{"compound": "La4Mg3Pd", "space_group": "P4/mmm", "method": "r²SCAN", "ε_1 at 633 nm": -5.1, "ε_2 at 633 nm": 17}